Computed values

Within r2SCAN+rVV10, Ba2Ag2TeSe2 [No. 12] is found to have a bulk modulus of 40 GPa.
strontium digallide (SrGa2) [No. 191] was studied in r2SCAN meta-GGA, where its bulk modulus equals 48 GPa.
Within r2SCAN meta-GGA, HfV6Sn6 [No. 191] is found to have a bulk modulus of 113 GPa.
Within r2SCAN meta-GGA, LaMgPd2Si2 [No. 164] is found to have a bulk modulus of 108 GPa.